formula  symmetry  system  functional  E(ε) − E(0) [meV atom⁻¹]  uniaxial stress σ (positive in tension) [GPa]
rhombohedral Bi2Te3  R-3m  +2.4% uniaxial strain along [0001]  GFN1-xTB (tight binding)  1.452  0.653
ordered Ba₀.₅Sr₀.₅ZrO₃  Imm2  ε_[100] = +2%, uniaxial  r²SCAN  3.936  4.561